First-principles data

hybrid DFT (HSE06) gives Cr5MoSi2 (P-4m2) a calculated bandgap energy of 0.00 eV.
DFT (r2SCAN) gives GaTaF₆ (Fm-3m) a cell volume per atom of 23.2 A^3/atom.